DFT results

crystal  system  theory  remark  result
Si(100)-(2×1), with one Cl on each dimer atom  etch step (*Ge)2(*GeCl)SiCl + Cl(g) → (*Ge)2SiCl2 + *GeCl• (Cl• breaking the Si-Ge dimer bond, from the Si side; Ge in place of three of the site's Si neighbours), 1.18 nm² cell  HSE06-D3(BJ)//r2SCAN+rVV10  not checked against measurements; without the halogen atom's spin-orbit coupling  adsorption energy of the reactant in the initial state, negative when bound -0.22 eV
clean (10-10) facet of wurtzite-structure ZnO  ligand transfer O* + NbF5 → O-NbF4* + F*, which hands F to a top Zn atom (originally bonded to 3 O), periodic surface cell, 1.34 nm² in area  r2SCAN+rVV10  not checked against measurements  adsorption energy of the reactant in the initial state, negative when bound -3.02 eV; reaction energy from the separated reactants to the product -2.69 eV
(01-12) facet of InF3  ligand transfer F* + Hacac → acac* + HF, which hands acac to a top In atom (originally bonded to 6 F), periodic surface cell, 1.17 nm² in area  RPBE//r2SCAN+rVV10  not checked against measurements  adsorption energy of the reactant in the initial state, negative when bound 0.34 eV; energy of reaction from the isolated reactants to the adsorbed products, without desorption 0.50 eV; energy of reaction from isolated reactants to desorbed products, with the surface in its most stable structure found 0.37 eV
otherwise hydrogen-terminated silicon (001)-(2×1) with one tin atom in the nearest equivalent top site not bonded to the reaction site  reaction SiH2Cl2(g) → SiH2Cl* + Cl* (dissociative adsorption) at the two atoms of one dimer (bare Si and bare Si), slab model with a 2.36 nm² lateral cell  RPBE//r2SCAN+rVV10  not checked against measurements  ΔE_ads before reaction (negative if bound) 0.12 eV; reaction energy relative to the separated reactants -1.65 eV
β-Si3N4(0001) with 6.0 OH and 6.0 NH per nm²  etch step (*N)2(*NH)SiF + H2O(g) → (*N)2SiF(OH)···*NH2 (H2O adding across the Si-N back bond (to *NH)), 1.50 nm² cell  rev-vdW-DF2//r2SCAN+rVV10  not checked against measurements; the surface is metastable, as it has a lower form  energy of adsorption before reaction (negative = favourable) -0.54 eV; reaction energy from separated reactants to product 0.57 eV
α-cristobalite SiO2(101) with 4.9 single silanols per nm²  reaction O-H* + SiH2(NHtBu)2 → O-SiH(NHtBu)2* + H2 (first ligand exchange), 1.63 nm² cell  HSE06-D3(BJ)//r2SCAN+rVV10 with a ωB97M-V cluster correction  not checked against measurements  pre-reaction adsorption energy (negative = energetically favorable) -1.21 eV; overall reaction energy ΔE (isolated reactants → isolated products) -2.14 eV; E(adsorbed products before desorption) − E(separated reactants) -2.20 eV; energy change on desorption of the product molecule (adsorbed → gas) 0.06 eV
α-AlF3 (11-20)  ligand transfer F* + Sn(acac)2 → acac* + SnF(acac), which hands acac to a top Al atom (originally bonded to 5 F), periodic surface cell, 1.39 nm² in area  rev-vdW-DF2//r2SCAN+rVV10  not checked against measurements  adsorption energy of the reactant in the initial state, negative when bound -2.04 eV; overall reaction energy, separated reactants to separated products -1.57 eV; energy of reaction from the isolated reactants to the adsorbed products, without desorption -1.50 eV; energy of the desorbed gaseous product relative to its adsorbed state -0.07 eV
otherwise H-covered Ge(001)-2×1  reaction SnH4(g) → SnH3* + H* (dissociative adsorption) at the two atoms of one dimer (bare Ge and bare Ge), 2.56 nm² cell  HSE06-D3(BJ)//r2SCAN+rVV10  not checked against measurements  ΔE_ads before reaction (negative if bound) -0.69 eV; reaction energy relative to the separated reactants -2.18 eV
bare rutile TiO2(110)  reaction SiMe3(NMe2) → SiMe3* + NMe2* (dissociative adsorption), slab model with a 1.15 nm² lateral cell  r2SCAN+rVV10  not checked against measurements; sensitive to the slab's thickness  ΔE_ads before reaction (negative if bound) -1.18 eV; reaction energy relative to the separated reactants -2.03 eV
clean Si0.5Ge0.5(001)-(2×1) surface of a layer commensurate with the silicon lattice (−2.0% in-plane strain)  reaction AsH3(g) → AsH2* + H* (dissociative adsorption; AsH2 goes to the Ge atom and H to the Si atom) at the two atoms of one dimer (bare Si and bare Ge), slab model with a 2.36 nm² lateral cell  RPBE//r2SCAN+rVV10  not checked against measurements; one random arrangement of the alloy; the adsorbed state is at another site  ΔE_ads before reaction (negative if bound) -0.43 eV
GaN(0001)-2×2, N adatom structure, H-covered  reaction Al(CH3)3(g) + H* → Al(CH3)2* + CH4(g) (exchange with a surface group; the molecule's C atom bonds to the surface group's H atom, and the rest of the molecule stays on the surface) at a surface N adatom, slab model with a 1.05 nm² lateral cell  r2SCAN+rVV10  not checked against measurements  ΔE_ads before reaction (negative if bound) -1.04 eV; reaction energy ΔE, separated reactants → separated products -1.28 eV; energy of reaction from isolated reactants to adsorbed products, before any product desorbs -1.55 eV; energy needed to release the adsorbed product into the gas phase 0.27 eV
β-phase ZrF4(100)  ligand transfer F* + Sn(acac)2 → acac* + SnF(acac), which hands acac to a top Zr atom (originally bonded to 6 F), periodic surface cell, 1.54 nm² in area  ωB97M-V//r2SCAN+rVV10  not checked against measurements  adsorption energy of the reactant in the initial state, negative when bound -1.85 eV; overall reaction energy, separated reactants to separated products -1.24 eV; energy of reaction from the isolated reactants to the adsorbed products, without desorption -2.95 eV; energy of the desorbed gaseous product relative to its adsorbed state 1.71 eV; energy of reaction from isolated reactants to desorbed products, with the surface in its most stable structure found -1.33 eV